First-principles data

DFT (r2SCAN) gives Sr2IrPt3Sn4 [P-4m2] an Ir 5d PDOS per atom integrated over occupied states of 8.3, a normalized first moment of the occupied Ir 5d projected density of states about EF of -2.51 eV, a Pt 5d PDOS per atom integrated over occupied states of 9.1, a normalized first moment of the occupied Pt 5d projected density of states about EF of -3.56 eV, a Sn 5s PDOS per atom integrated over occupied states of 1.5 and a normalized first moment of the occupied Sn 5s projected density of states about EF of -7.88 eV. r2SCAN shifted to the HSE06 gap predicts that Li₂PaTaO₆ [P2₁/c] has an index of refraction at 6° to the a-axis for a wavelength of 589 nm of 2.08, a refractive index at 589 nm nearly normal to the ab plane of 2.09 and a n (E ∥ b, λ = 589 nm) of 2.11. r2SCAN+rVV10 gives AgHgTeI [R3m] a Bader volume averaged over Ag sites of 25.9 Å³, a Bader volume averaged over Hg sites of 30.0 Å³, a Bader volume averaged over Te sites of 39.1 Å³ and a Bader volume averaged over I sites of 44.6 Å³. hybrid DFT (HSE06) gives NaBiF4 [P4/mmm] a calculated VBM–CBM gap of 5.09 eV. DFT (r2SCAN) predicts that Sc₆CrRu₅ [Cmmm] (remark: metallic, and in good metals electrons carry most of the heat) has a B/G of 2.35, a longitudinal wave speed cL of 5.56 km s⁻¹, a shear sound velocity of 2.90 km s⁻¹, an average sound velocity of 3.24 km s⁻¹, a Debye temperature θD of 378 K and a κph,min of 0.97 W/(m K). DFT (r2SCAN) gives Ba₃Mg₂Al₇ [R3̄m] a shear modulus μ of 35.6 GPa, a Young's modulus of 84.7 GPa, a transverse contraction ratio of 0.19, a ρ of 3.62 g cm⁻³, a bulk modulus (K) of 45.2 GPa and a universal elastic anisotropy (AU) of 0.05. r2SCAN+rVV10 shifted to the HSE06 gap predicts that brucite Mg(OH)2 [P-3m1] has a RI (long-wavelength limit) of 1.56, a high-frequency dielectric constant ε∞ of 2.43, an index of refraction at 589 nm of 1.57, a double refraction at long wavelengths of 0.036, a birefringence Δn at 589 nm of 0.033 and an Abbe number Vd of 73. In experiments on it, the refractive index is 1.56 (brucite, at 589.3 nm), the electronic permittivity is 2.5 (brucite, single crystal, along c, square of measured refractive index) and the size of the birefringence is 0.02 (brucite, at 589 nm, uniaxial positive). DFT (r2SCAN) predicts that Nb₂Mn₃Ga [C2] has a Bader volume averaged over Nb sites of 16.6 Å³, a Bader volume averaged over Mn sites of 13.6 Å³ and a Bader volume averaged over Ga sites of 15.4 Å³. r2SCAN+rVV10 gives RbKPaBr6 [P-31c] a cell volume per atom of 40.6 A^3/atom. DFT (r2SCAN) predicts that ScRuIrSi₂ [I4̄m2] has an imaginary part of the interband dielectric function at 3 eV of 12 and an imaginary part of the interband dielectric function at 5 eV of 8.9. r2SCAN+rVV10 shifted to the HSE06 gap predicts that K₂CaThS₄ [P2/m] has a principal index of refraction at λ = 589 nm with vibration direction 34° from c of 2.12, a n (E ∥ b, λ = 589 nm) of 2.23 and an index of refraction at 16° to the a-axis for a wavelength of 589 nm of 2.24. DFT (r2SCAN) gives YMgNi₄Sn₂ [R3̄m] an Y 4d PDOS per atom integrated over occupied states of 2.2, a normalized first moment of the occupied Y 4d projected density of states about EF of -2.40 eV, a Ni 3d PDOS per atom integrated over occupied states of 9.0, a normalized first moment of the occupied Ni 3d projected density of states about EF of -1.78 eV, a Sn 5s PDOS per atom integrated over occupied states of 1.4 and a normalized first moment of the occupied Sn 5s projected density of states about EF of -8.43 eV. r2SCAN+U gives Cs₃VF₆ [R3̄m] an energy above the convex hull of 0.0 meV/atom and a ρ of 4.26 g cm⁻³. DFT (r2SCAN) predicts that Nd₂ONCl [P3m1] has an O-site Vzz of -0.42 ×10²¹ V/m², an electric field gradient asymmetry η at the oxygen nucleus of 0.00, a magnitude of e²qQ/h at the O site of 0.263 MHz, a highest-frequency O NQR line of 0.079 MHz, a N-site Vzz of -0.74 ×10²¹ V/m² and an electric field gradient asymmetry η at the nitrogen nucleus of 0.00. r2SCAN shifted to the HSE06 gap gives GdYS₂F₂ [P4mm] a RI (long-wavelength limit) of 2.33, a high-frequency dielectric constant ε∞ of 5.43, an index of refraction at 589 nm of 2.44, a double refraction at long wavelengths of 0.183, a birefringence Δn at 589 nm of 0.241 and a threshold energy for direct absorption of 1 per micrometer of 2.67 eV. DFT (r2SCAN) predicts that Ag₂In₂SnS₆ [C2/m] has a bulk modulus K of 39 GPa. DFT (r2SCAN) gives Au₅Zn₂ [Ibam] a real part of the dielectric function at 633 nm of -15 and an imaginary part of the dielectric constant at a wavelength of 633 nm of 12. DFT (r2SCAN) predicts that HfNi2Cu [Pmmn] has a N(EF) of 0.47 per eV per atom. r2SCAN+U predicts that BaMnUO₆ [P312] has a Curie point of 4.1 K, a mean-field ordering temperature of 6.0 K, a θCW of 6.0 K, a spin wave (SW) bandwidth WSW of 1.5 meV, a quadratic spin-wave dispersion coefficient of 4.0 meV Å² and a magnetic exchange stiffness (Aex) of 0.03 pJ/m. DFT (r2SCAN) gives Zr₆ON₂ [Pnnm] a single-crystal elastic constant C11 of 288 GPa, a single-crystal elastic constant C12 of 107 GPa, a single-crystal elastic constant C13 of 89.5 GPa, a single-crystal elastic constant C22 of 310 GPa, a single-crystal elastic constant C23 of 88.1 GPa and a single-crystal elastic constant C33 of 310 GPa. DFT (r2SCAN) predicts that Hf₂NiN [Cmcm] has a shortest Hf–N bond length of 2.18 Å and a minimum Ni–Ni interatomic distance of 2.39 Å. DFT (r2SCAN) predicts that CaLa2YRh [P4/mmm] has an average interband dielectric loss factor ε″ over the 800–2500 nm band of 32. DFT (r2SCAN) predicts that Sc₃O₃(PO₄) [R3m] has a cell volume per atom of 13.1 A^3/atom. DFT (r2SCAN) predicts that NaSr2YF8 [I-4m2] has a mean atoms-in-molecules (AIM) charge on Na of 0.92 e, a mean atoms-in-molecules (AIM) charge on Sr of 1.72 e, a mean atoms-in-molecules (AIM) charge on Y of 2.41 e and a mean atoms-in-molecules (AIM) charge on F of -0.85 e. r2SCAN+U predicts that FeRhNbO₆ [P4₂nm] has a heat of formation of -1.91 eV per atom. DFT (r2SCAN) predicts that Sc₃Co [Immm] has a net magnetization of 0.03 μB/atom. r2SCAN+rVV10 gives BiSiSe3 [R-3] an ab-plane effective electron mass of 0.16 m_e and an effective electron mass in the c direction of 0.53 m_e. DFT (r2SCAN) predicts that BiHfNbO₆ [P4₂nm] has a magnitude of e²qQ/h at the Hf site of 751 MHz, a highest-frequency Hf NQR line of 152 MHz, a Nb-site Vzz of -3.85 ×10²¹ V/m², an electric field gradient asymmetry η at the niobium nucleus of 0.37, a magnitude of e²qQ/h at the Nb site of 29.8 MHz and a highest-frequency Nb NQR line of 4.91 MHz. DFT (r2SCAN) predicts that MgAg₆ [R3̄m] has a lightness (L*) of 98, a CIE 1976 a* coordinate of -1, a b* of 3 and a C* (CIELAB color) of 3. r2SCAN+rVV10 predicts that C₁₃H₁₅CuN₃O₆S [P1̄] has a magnetic polarization J of 0.033 T. r2SCAN+rVV10 predicts that RbKVSe2S [C2/m] has a hole effective mass along the b axis of 1.4 m_e and a valence-band hole effective mass at an angle of 2° to c of 28 m_e. r2SCAN+rVV10 predicts that Rb₃Ac₂ScTe₆ [C2/m] has a mean atoms-in-molecules (AIM) charge on Rb of 0.78 e, a mean atoms-in-molecules (AIM) charge on Sc of 1.75 e, a mean atoms-in-molecules (AIM) charge on Ac of 1.91 e and a mean atoms-in-molecules (AIM) charge on Te of -1.32 e.